First-principles data

Crystal & System & Theory & Remark & Result \\
\hline
aqueous cleavage of the Ga-O bond of Ga(OH)2(H2O)-OSn(OH)3 (a cluster model of an oxide of In, Ga, Zn or Sn, such as IGZO or ITO) by water & 3 extra explicit H2O, pure water, hydrolysis reaction & ωB97M-V/C-PCM//B3LYP-D4 & this method missed its lab check; the metal has fewer neighbors than in many solids, so may react far more easily than its film; the metal may hold too few waters; ωB97M-V's barriers on metals are below measured ones; forms with a further bridge, which can be much lower, were left out & overall free-energy barrier ΔG‡ (25 °C, largest climb from the reactants or any earlier minimum) 33.0 kJ mol⁻¹; log10 of the pseudo-first-order Eyring rate constant per bond in s⁻¹ at 25 °C in pure water 7.0 \\
the aqueous cleavage of the Ge-O bond of Ge(OGeH3)2(OH)-OGeH3 (a cluster model of GeO2) by acid hydrolysis with H3O⁺ & 3 further explicit waters, etchant at 1 mol/L, associative path & ωB97M-V/C-PCM//B3LYP-D4 & this method missed its lab check; probably too high, as the hydronium must stay beside the bond & overall free-energy barrier ΔG‡ (25 °C, largest climb from the reactants or any earlier minimum) 47.9 kJ mol⁻¹; log10 of the per-bond transition state theory rate in s⁻¹ at 25 °C in 1 M etchant 4.4 \\
scission of the Zn-O linkage in Zn(OH)(H$_{2}$O)$_{2}$-OZn(OH)(H$_{2}$O)$_{2}$, a cluster model for an oxide containing In, Ga, Zn or Sn such as IGZO or ITO, by H2C2O4 in water & 3 additional explicit water molecules, 1 M etchant, pathway in which the metal first binds the incoming group & r²SCAN-D4/SMD//B3LYP-D4 & this method missed its lab check; the metal has fewer neighbors than in many solids, so may react far more easily than its film; the metal may hold too few waters; ωB97M-V's barriers on metals are below measured ones; forms with a further bridge, which can be much lower, were left out & overall free-energy barrier ΔG‡ (25 °C, largest climb from the reactants or any earlier minimum) 33.3 kJ mol⁻¹; log10 of the per-bond transition state theory rate in s⁻¹ at 25 °C in 1 M etchant 7.0 \\
aqueous cleavage of the Si-O bond of Si(CH3)3-OH (a cluster model of a low-k organosilicate) by OH⁻ & 3 extra explicit H2O, [etchant] = 1 M, associative pathway & ωB97M-V/SMD//B3LYP-D4 & this method missed its lab check & overall free-energy barrier ΔG‡ (25 °C, largest climb from the reactants or any earlier minimum) 75.2 kJ mol⁻¹; log10 of the per-bond transition state theory rate in s⁻¹ at 25 °C in 1 M etchant -0.4; log_10 of the per-bond second-order Eyring rate constant (M⁻¹ s⁻¹) at 25 °C in the dilute limit -0.4 \\